Simulation summary

At the DFT-LDA level, triclinic SbI3Cl7F (space group P1, No. 1) (remark: doubtful: it includes the strain energy of another functional's geometry) shows a ΔH_mix relative to SbI3Cl8 (P-1) and SbI3F8 (P-1) of -6.250 meV/atom.

At the PBEsol+D3 level, triclinic SbI3Cl5F3 (space group P1, No. 1) (remark: doubtful: it includes the strain energy of another functional's geometry) shows a ΔH_mix relative to SbI3Cl8 (P-1) and SbI3F8 (P-1) of 40.01 meV/atom.

At the SevenNet-l3i5 (machine-learned potential) level, triclinic SbI3ClF7 (space group P1, No. 1) (remark: doubtful: it includes the strain energy of another functional's geometry) shows a ΔH_mix relative to SbI3Cl8 (P-1) and SbI3F8 (P-1) of 14.38 meV/atom.

According to r2SCAN+rVV10, triclinic SbI3Cl2F6 (space group P-1, No. 2) (remark: doubtful: it includes the strain energy of another functional's geometry) has a ΔH_mix relative to SbI3Cl8 (P-1) and SbI3F8 (P-1) of 33.11 meV/atom.